Ca4 Cl5 F3 (Pm, #6) by DFT-PBEsol → ⟨ε_∞⟩ 3.082, long-wavelength refractive index n_∞ averaged over polarisation directions 1.756
Cd1 Mg2 O5 Zn2 (Cm, #8) by DFT-r2SCAN → ⟨ε_∞⟩ 3.872, long-wavelength refractive index n_∞ averaged over polarisation directions 1.968